Computed values

GaAlPBi [P3m1, no. 156] (fixed GaAlPSb cell) was studied in GGA-PBEsol, where its electronic DOS in a window of about ±0.2 eV centered on the Fermi energy equals 0.164 states/eV per atom and its average Fermi velocity equals 3.409 10⁵ m/s. Within LDA, Ni$_2$GaSb [P$\bar{6}$m2, no. 187] is found to have an electronic DOS in a window of about ±0.2 eV centered on the Fermi energy of 0.512 states/eV per atom and an average Fermi velocity of 6.522 10⁵ m/s. Within r²SCAN, ScZrZn [P4/nmm] is found to have an electronic DOS in a window of about ±0.2 eV centered on the Fermi energy of 0.892 states/eV per atom, an intraband plasma frequency ω$_p$ (isotropic average) of 3.121 eV, a Drude plasma frequency for light polarized in the basal plane of 3.466 eV, an ω$_p$ ∥ c of 2.281 eV, a mean ρ$_0$ × λ over crystal directions of 15.56 10⁻¹⁶ Ω m² and an in-plane ρ$_0$ × λ (⊥ c) of 12.58 10⁻¹⁶ Ω m². MoSi2-type Au$_2$Al [I4/mmm, no. 139] (+3% (110) biaxial strain) was studied in mBEEF, where its electronic DOS in a window of about ±0.2 eV centered on the Fermi energy equals 0.216 states/eV per atom, its average Fermi velocity equals 12.29 10⁵ m/s and its average in-plane stress (tensile positive) equals 4.333 GPa. VAu [Pmma] was studied in GGA-PBEsol, where its electronic DOS in a window of about ±0.2 eV centered on the Fermi energy equals 1.048 states/eV per atom, its average Fermi velocity equals 2.550 10⁵ m/s, its shear modulus (VRH average) equals 63.32 GPa, its modulus of elasticity (Hill average) equals 172.1 GPa, its intraband plasma frequency ω$_p$ (isotropic average) equals 4.057 eV and its mean ρ$_0$ × λ over crystal directions equals 9.483 10⁻¹⁶ Ω m². Within GGA-PBEsol, SrMgZn3 [I-4m2] is found to have an electronic DOS in a window of about ±0.2 eV centered on the Fermi energy of 0.536 states/eV per atom, an intraband plasma frequency ω$_p$ (isotropic average) of 6.280 eV, a Drude plasma frequency for light polarized in the basal plane of 6.392 eV, an ω$_p$ ∥ c of 6.049 eV, a mean ρ$_0$ × λ over crystal directions of 9.989 10⁻¹⁶ Ω m² and an in-plane ρ$_0$ × λ (⊥ c) of 9.275 10⁻¹⁶ Ω m². Within HSE03, InVO2 [R-3m] is found to have an electronic DOS in a window of about ±0.2 eV centered on the Fermi energy of 0.043 states/eV per atom, a spin polarisation near the Fermi level of -21.17 % and a largest atomic spin magnetic moment of 1.669 μ_B. Ni$_3$Si (trinickel silicide) [Pm$\bar{3}$m, no. 221] was studied in vdW-DF-C09, where its electronic DOS in a window of about ±0.2 eV centered on the Fermi energy equals 0.554 states/eV per atom and its average Fermi velocity equals 1.506 10⁵ m/s.